Calculated properties

| formula | theory | remark | result |
|---|---|---|---|
| amorphous nickel-magnesium-silicon (69 at.% Ni, 12 at.% Mg and 19 at.% Si) | r2SCAN meta-GGA | a learned potential made the glass; this method failed its lab check | κe + κL at 600 K 14.8 W m-1 K-1 |
| amorphous Zr74Ir26 | r2SCAN meta-GGA | a learned potential made the glass; this method failed its lab check | κe + κL at 100 K 1.94 W m-1 K-1; κe + κL at 150 K 2.74 W m-1 K-1; κe + κL at 200 K 3.52 W m-1 K-1; κe + κL at 250 K 4.29 W m-1 K-1; κe + κL at 400 K 6.62 W m-1 K-1; κe + κL at 500 K 8.18 W m-1 K-1 |
| melt-quenched amorphous tungsten-nitrogen (64 at.% W and 36 at.% N) | r2SCAN meta-GGA | a learned potential made the glass; this method failed its lab check | κe + κL at 100 K 1.44 W m-1 K-1; κe + κL at 150 K 2.03 W m-1 K-1; κe + κL at 200 K 2.59 W m-1 K-1; κe + κL at 250 K 3.15 W m-1 K-1; κe + κL at 400 K 4.84 W m-1 K-1; κe + κL at 500 K 6.00 W m-1 K-1 |
| amorphous copper-titanium-phosphorus (64 at.% Cu, 13 at.% Ti and 23 at.% P) | r2SCAN meta-GGA | a learned potential made the glass; the alloy has partly unmixed; this method failed its lab check | κe + κL at 600 K 7.55 W m-1 K-1 |
| amorphous zirconium-platinum-silicon-phosphorus (68 at.% Zr, 5 at.% Pt, 8 at.% Si and 19 at.% P) | r2SCAN meta-GGA | a learned potential made the glass; this method failed its lab check | κe + κL at 100 K 1.62 W m-1 K-1; κe + κL at 150 K 2.29 W m-1 K-1; κe + κL at 200 K 2.92 W m-1 K-1; κe + κL at 250 K 3.55 W m-1 K-1; κe + κL at 400 K 5.42 W m-1 K-1; κe + κL at 500 K 6.70 W m-1 K-1 |
| a-Ta4Ni | r2SCAN meta-GGA | a learned potential made the glass; some cells are partly ordered; this method failed its lab check | κe + κL at 100 K 2.06 W m-1 K-1; κe + κL at 150 K 2.91 W m-1 K-1; κe + κL at 200 K 3.73 W m-1 K-1; κe + κL at 250 K 4.55 W m-1 K-1; κe + κL at 400 K 7.03 W m-1 K-1; κe + κL at 500 K 8.71 W m-1 K-1 |
| melt-quenched amorphous molybdenum-tungsten-silicon-boron (31 at.% Mo, 19 at.% W, 10 at.% Si and 40 at.% B) | r2SCAN meta-GGA | a learned potential made the glass; this method failed its lab check | κe + κL at 600 K 9.00 W m-1 K-1 |
| amorphous tantalum-nickel-titanium (71 at.% Ta, 18 at.% Ni and 11 at.% Ti) | r2SCAN meta-GGA | a learned potential made the glass; this method failed its lab check | κe + κL at 100 K 2.03 W m-1 K-1; κe + κL at 150 K 2.87 W m-1 K-1; κe + κL at 200 K 3.69 W m-1 K-1; κe + κL at 250 K 4.51 W m-1 K-1; κe + κL at 400 K 7.00 W m-1 K-1; κe + κL at 500 K 8.68 W m-1 K-1 |